With DFT (r2SCAN), we obtain for an ordered substitutional alloy with B occupying 1/8 of the Al sites in AlN (space group P6₃mc) (wurtzite structure, neutral Al7BN8 cell of symmetry P3m1, in shear on (10-10) along [-12-10], other stresses relaxed) a length of the most stretched B–N bond at 12.1% shear strain of 1.840 Å and a length of the most stretched B–N bond at 12.6% shear strain of 1.919 Å.

Calculations on a Ga interstitial (Gaᵢ) in zinc-blende GaP (charge +2, spin 1/2, about Td symmetry, nucleus: P with 4 Ga at 2.34 to 2.37 Å, 5.96 Å from the atom with the most spin, mean of 12 alike) with r²SCAN on HSE06 geometries (remark: the isotropic part lacks core polarization) yield an A_iso(³¹P) of 8.98 MHz and a ³¹P dipolar HFC A_dip (A∥ = A_iso + 2A_dip) of 3.04 MHz.

Calculations on SiH4 adsorbed on fluorinated anatase TiO2(001), with 4.7 terminal F per nm² (coverage 0.78 per nm², intact) with r²SCAN+rVV10 (remark: the real surface's reconstruction is left out) yield a distortion energy of the surface on adsorption of 0.00 eV, an energy cost of distorting the adsorbate from its free geometry to its adsorbed geometry of 0.00 eV, an interaction energy between the distorted adsorbate and distorted surface of -0.24 eV, a non-local dispersion part of the adsorption energy of -0.14 eV, a ΔZPVE upon adsorption of 0.04 eV and a highest harmonic vibrational frequency of the adsorbate of 2256 cm⁻¹.

With DFT (r2SCAN), we obtain for Al substituting for Ni at the coincidence interface of NiAl(110) with bcc Ta(110) (most stable site, one antisite atom per 0.70 nm², matched at 2:3 surface cells, rotated by 0°, Ta strained by 0.1% and 0.1%) (remark: an idealized interface, with no sites tried inside the Ta) a nearest-neighbour Al-Al distance of the antisite atom of 2.59 Å, a smallest Al-Ta interatomic spacing involving the antisite atom of 2.70 Å, a smallest Al-Ni interatomic spacing involving the antisite atom of 2.84 Å, an Al antisite Bader charge of 0.02 e and a Voronoi volume of the Al antisite of 14.4 Å³.

Calculations on the reaction O-H* + HfCp(OMe)3 → O-Hf(C5H5)(OMe)2* + MeOH (HfCp(OMe)3 = (cyclopentadienyl)trimethoxohafnium) at a full inhibitor layer of bis(dimethylamino)dimethylsilane (bound by SiMe2(NMe2)2 + H* → SiC4H12N* + C2H7N; 2.1 per nm²), less one molecule per cell, on amorphous SiO2 with 4.1 OH per nm² (1.45 nm² cell) with rev-vdW-DF2//r²SCAN+rVV10 (remark: not checked against measurements; one patch of a glass that a learned potential made; the reference layer relaxed to a lower form; the slab has a lower form) yield an ETS relative to the separated reactants of -0.41 eV, an activation barrier from the adsorbed state of 0.38 eV, a change in transition-state energy due to the inhibitor (inhibited − uninhibited, most favorable site on each) of 0.59 eV, a reaction energy with the products still adsorbed, referenced to the separated reactants of -0.67 eV and an overall reaction energy, separated reactants to separated products of -0.40 eV.

Calculations on the asymmetric 90° grain boundary (1 0 0)/(0 1 0) in δ-Ni2Si with DFT (r2SCAN) yield a maximum interstitial hole radius, hole centre to nearest atom centre of 1.96 Å.

Calculations on Zr6CoAs2 (space group P-62m) (r2SCAN structure) with r²SCAN + Boltzmann transport with a constant mean free path (remark: not checked against measurements) yield an orbital contribution to the transverse MR ratio (3-axis avg., B·λ = 100 T·nm) of 1.3 %, an orbital contribution to the transverse MR ratio (3-axis avg., B·λ = 1000 T·nm) of 41 %, a longitudinal Lorentz-force magnetoresistance Δρ/ρ0 (three-axis mean, B × mean free path = 100 T nm) of 0.81 % and a longitudinal Lorentz-force magnetoresistance Δρ/ρ0 (three-axis mean, B × mean free path = 1000 T nm) of 21 %.

With binary-encounter-Bethe (BEB) theory on Hartree-Fock orbitals with an ωB97M-V threshold, we obtain for gaseous ZrClBr (name: bromochlorozirconium) (remark: not checked against measurements; its ionization threshold is unsure; Hartree-Fock's electronic state may differ from DFT's) an electron-impact TICS at 50 eV of 11.8 Å², an electron-impact TICS at 70 eV of 12.0 Å², an electron-impact TICS at 100 eV of 11.3 Å², an electron-impact TICS at 200 eV of 8.53 Å², an electron-impact TICS at 500 eV of 4.84 Å² and an electron-impact TICS at 1000 eV of 2.90 Å².

Calculations on the gas-phase dissociative electron attachment e⁻ + SiMe2(vinyl) → SiMe2 + C2H3⁻ with B2GP-PLYP-D3(BJ)//ωB97X-D3(BJ) (remark: not checked against measurements) yield a 0 K thermochemical limit for the reaction of 2.56 eV.

Calculations on the conversion of adsorbed CH₂C(O)CHC(C)O and adsorbed oxygen into adsorbed CHC(O)CHC(C)O and adsorbed OH on Mo(111) with harmonic transition-state theory on RPBE//rev-vdW-DF2 yield a log10(kf/s⁻¹) at 200 °C, per site at unit coverages of -1.1, a log10(kf/s⁻¹) at 300 °C, per site at unit coverages of 1.4, a log10(kf/s⁻¹) at 400 °C, per site at unit coverages of 3.2 and a base-10 logarithm of the per-site reverse rate constant in s⁻¹ at 300 °C and unit coverages of 5.7.

Calculations on a free-standing (001) nanofilm (thickness 1.7 nm) of TiSi₂ (space group Fddd) (with a the shortest axis and c the longest, 8 atomic layers, with 5.1 H atoms/nm² adsorbed in an ordered layer on the top face, 300 K, current along [1-10]) with RPBE on rescaled r²SCAN geometries (remark: not checked against measurements) yield a width-normalized ballistic conductance at ΔEF = -0.2 eV of 9.81 G₀/nm, a width-normalized ballistic conductance at ΔEF = -0.1 eV of 9.01 G₀/nm, a width-normalized ballistic conductance at ΔEF = +0.1 eV of 10.6 G₀/nm and a width-normalized ballistic conductance at ΔEF = +0.2 eV of 11.0 G₀/nm.

With RPBE//r²SCAN+rVV10, we obtain for the removal of one surface atom as Ni(g) on initially bare Ni(100), after adsorbing 8.3 N per nm² (0.96 nm² cell) (remark: not checked against measurements; an upper bound; its electronic state is in doubt) an energy required for removal at the least strongly held site found, any ligands being taken from the surface of 4.81 eV.

Calculations on a C atom (bonded to N and 2 C; one of 2 alike) of intact adsorbed benzotriazole on Si(100)-p(2×2) (clean, buckled dimers) (coverage 0.85 per nm²) with r²SCAN ΔSCF on r²SCAN+rVV10 geometries (remark: not checked against measurements) yield an initial-state part of the C 1s shift (relative to C bonded to N and 2 C in gaseous benzotriazole, 1.38, 1.40 and 1.41 Å from its heavy neighbours) of 2.12 eV.

With ωB97M-V/SMD//B3LYP-D4, we obtain for Ge–H bond cleavage by H2O in the Ge(SiH₃)(OH)₂–H cluster model of SiGe in aqueous solution (3 further explicit waters, in pure water, associative path) (remark: this method missed its lab check; the change with temperature is unreliable; ωB97M-V's barriers for Ge and SiGe are far above those from measured etch rates) a Gibbs free energy barrier at 80 °C (largest rise from the reactants or any preceding minimum) of 151.3 kJ/mol, a per-bond log10 TST rate (rate in s⁻¹) in water alone at T = 80 °C of -9.5, a Gibbs free energy barrier at 160 °C (largest rise from the reactants or any preceding minimum) of 164.9 kJ/mol and a per-bond log10 TST rate (rate in s⁻¹) in water alone at T = 160 °C of -6.9.

With r²SCAN+rVV10//rev-vdW-DF2, we obtain for an overlayer of C₆H₆ on the Si-terminated hexagonal MoSi₂(101̄1) surface (1.78 nm² cell) (remark: not checked against measurements) a mean adsorption energy (per adsorbate, negative for favorable adsorption) at a surface density of 3.9 nm⁻² of -0.49 eV.

With ωB97M-V//ωB97X-D3(BJ), we obtain for the gas-phase dissociative electron attachment e⁻ + InMe(acac) → In(acac)⁻ + CH3 (acac: acetylacetonato) (remark: not checked against measurements) a 0 K thermochemical limit for the reaction of 0.76 eV.

Calculations on Zn(CF₃)₂(g) dissociating to Zn(CF₃)(g) and CF₃(g) with r²SCAN-D4//ωB97X-D3(BJ) (remark: not checked against measurements) yield a 0 K bond dissociation energy of 2.81 eV.

With r²SCAN + transition-state theory with r²SCAN vibrations, we obtain for Al₂Ti (space group Cmmm) (0.2 at.% excess Ti, with the a axis shorter than b) (remark: this method missed its lab check on diffusion in compounds; a lower path may exist) an activation energy for net-transport (not tracer) diffusion of Al along the a axis at 300 °C of 2.53 eV, a log10 of the mass-transport (non-tracer) diffusion coefficient of Al along the a axis in cm²/s at 100 °C of -36.6, a log10 of the mass-transport (non-tracer) diffusion coefficient of Al along the a axis in cm²/s at 300 °C of -24.7, a log10 of the mass-transport (non-tracer) diffusion coefficient of Al along the a axis in cm²/s at 400 °C of -21.4, an a-axis diffusion prefactor D0 for net transport of aluminum, not tracer of 0.004 cm²/s and an activation volume of the non-tracer, net-transport diffusivity of Al in the [100] direction of 0.85 atomic volumes.

With TASK on r²SCAN geometries, we obtain for the antiphase boundary on (110) in BP (space group F-43m) (repeated every 30 Å) (remark: not checked against measurements) a calculated bandgap narrowing of 0.169 eV, a VBM shift relative to the perfect crystal of 0.028 eV and a ΔEc relative to the perfect crystal (positive = higher in energy) of -0.142 eV.

Calculations on the surface reaction HCOOH_ads → CHOH_ads + O_ads on single-crystal Ir(211) with harmonic transition-state theory on optB88-vdW//rev-vdW-DF2 (remark: the same calculation in rev-vdW-DF2 missed its lab check on barriers) yield a base-10 logarithm of the forward reaction rate constant in s⁻¹ at 200 °C of 5.0, a base-10 logarithm of the forward reaction rate constant in s⁻¹ at 300 °C of 6.2, a base-10 logarithm of the forward reaction rate constant in s⁻¹ at 400 °C of 7.0, a base-10 logarithm of the per-site reverse rate constant in s⁻¹ at 300 °C and unit coverages of 1.5 and a log10 of the reaction probability per incident gas molecule at 300 °C of -0.8.

Calculations on AlHF adsorbed on the Al/Ni termination of NiAl(110) with RPBE//rev-vdW-DF2 (remark: the same calculation in rev-vdW-DF2 missed its lab check) yield a formation energy with respect to solid Al and gas-phase HF of -1.88 eV.

With DFT (r2SCAN), we obtain for an O atom (bonded to 1 In, 1 Ga and 1 Zn; 3.23 Å from the defect) at interstitial H (charge -1; as a hydroxyl; nearest metals Zn at 2.5 Å, In at 2.7 Å, In at 2.9 Å, Zn at 3.0 Å and In at 3.4 Å) in amorphous InGaZnO4 of low density (5.24 g/cm³) (remark: not checked against measurements; a learned potential made the glass; the structure isn't a minimum in HSE06; it may ionize in a larger cell; metals trap two of the electrons, and in HSE06 such forms are almost never as stable as charge +1; without the cell's charged background, about 0.2 eV higher per unit of positive charge; with the core hole its sign may differ) an O 1s binding energy shift without final-state effects, relative to the O average in the defect-free film of -1.07 eV and an initial-state chemical shift of the O 1s XPS binding energy from the same atom's defect-free value of -0.26 eV.

Calculations on gaseous GaMe⁺ (doublet, cation of: methylgallium) with ωB97X-D3(BJ) yield a charge on the Ga atom from Hirshfeld population analysis (HPA) of 0.81 e, a Hirshfeld charge on the CH₃ ligand of 0.19 e, a spin population (Hirshfeld) of the gallium atom of 0.53 and a methyl Hirshfeld spin population of 0.47.

With PBEsol on rescaled r²SCAN geometries (VASP), we obtain for Bi substituting for Au at the (111) coherent twin boundary in Au (space group Fm3̄m) (relative to its site in the bulk) (remark: not checked against measurements) a relative energy of the site with local hexagonal stacking at a distance of 0.0 Å from the middle of the fault of -0.088 eV and a site energy at 2.4 Å from the fault center (cubic stacking) of -0.061 eV.